Calculated properties

crystal  space group  system  functional  remark  result
InAl5As5Sb  Cm  +1.6% uniaxial strain along [010], other dimensions held  hybrid DFT (HSE06)  -  calculated band gap 1.70 eV
intermetallic FeRh4AuGa2  P4/mmm, #123  biaxial ε_∥ = +1.5%, (001) plane  DFT (LDA)  -  average volume per atom 13.5 Å³ per atom
C22H24S2  P-1  at 1 GPa  r2SCAN+D3(BJ)  -  calculated band gap 2.71 eV
CaTa7O9 (calcium tantalum oxide)  P4/mmm, #123  same cell size and shape as BaTa7O9  DFT (r2SCAN)  -  mean nearest-neighbor separation 2.135 Å; average of the 12 shortest interatomic distances from the Ca site 2.876 Å
K2Li2HfTe4 (potassium lithium hafnium telluride)  C2/m, #12  -  DFT-PBEsol  doubtful  effective mass of electrons 0.25 m_e
intermetallic TaNi4Al5  P4/mmm, #123  -  DFT-PBEsol  -  density of states N(E) averaged over approximately E_F ± 0.2 eV 0.398 states/eV per atom
NaCrF6  Fm-3m  on the lattice of NaMoF6  DFT (r2SCAN)  doubtful: the average over energy may be far from the value at the Fermi level itself, and can even change the other way  density of states N(E) averaged over approximately E_F ± 0.2 eV 0.992 states/eV per atom
Zr3Ru3Si2Ge  P-62m, #189  ordering with P-62m symmetry, 42% of pairs unlike  DFT (r2SCAN)  -  density of states N(E) averaged over approximately E_F ± 0.4 eV 0.455 states/eV per atom; total energy with respect to the P-62m configuration with 50% unlike-atom pairs -52.81 meV/atom
rock-salt InP  Fm-3m  -  DFT (r2SCAN)  -  density of states N(E) averaged over approximately E_F ± 0.2 eV 0.507 states/eV per atom; Fermi-surface average of v_F 6.991 10⁵ m/s
FeCo4Ni2Pd  Pm  -  DFT (r2SCAN)  -  average volume per atom 11.5 Å³ per atom
Sc6CuAuAl4  I4/mmm  -  r2SCAN+rVV10  -  formation energy from the elements -0.52 eV per atom
Li2BaCrO4 (lithium barium chromium oxide)  I-42m, #121  -  SCAN  -  effective mass of electrons 1.58 m_e